First-principles data

- Ba2SiTe4 (space group #11): r2SCAN meta-GGA atomic volume 38.2 A^3/atom
- Sc4CoNi3 (space group P4/mmm): r2SCAN meta-GGA (remark: doubtful) wavenumber of the lowest-lying optical phonon at the Brillouin zone centre (negative if imaginary) 80.17 cm⁻¹